Simulation summary

Crystal; Space group; System; Method; Remark; WF [eV]; experimental value
rocksalt zirconium nitride (001); Fm-3m, no. 225; 11.4 Å film; PBE; doubtful: the k-mesh, or the interpolation on it, may be too coarse; 2.3; ZrN (Fm-3m): work function 3.9 eV
LaCu2In; -; (110) surface slab, about 7 Å thick, with Au for the outermost In; r2SCAN; -; 3.0; -
RuGe; Pm-3m; (110) surface, 8.6 Å film; HSE06; -; 5.1; -
WMo2 (001); Fmmm, no. 69; 6.7 Å film; PBEsol; -; 4.8; -
L12 La3In (111); -; 14.7 Å film; PBEsol; -; 3.1; -
CaSr3; -; (111) surface slab, about 14 Å thick, with La for the outermost Ca; PBE; -; 2.8; -
HfLiGa (11-20); P-6m2, no. 187; 8.8 Å film; PBEsol; -; 3.7; -
HfZrPdPtSi2 (010); Pmc21, no. 26; 22.6 Å film; LDA; -; 3.5; -